BaZrTe6 (Amm2), -0.75% biaxial strain in the (001) plane | rev-vdW-DF2 (remark: doubtful) | average DOS within approximately ±0.2 eV of the Fermi level: 0.334 states/eV per atom
Hf3S2Se3Te (P3m1), -1.2% (0001) biaxial strain | rev-vdW-DF2 | volume: 24.2 A^3/atom
LiAu2 (P-3m1), +2.4% biaxial strain in the (0001) plane | DFT-PBEsol (remark: without LO-TO splitting) | highest-frequency Γ mode without LO–TO splitting: 402 cm-1
FeLi2NiO4 (I-4m2) | DFT-PBE | magnetic moment per atom: 0.45 μ_B/atom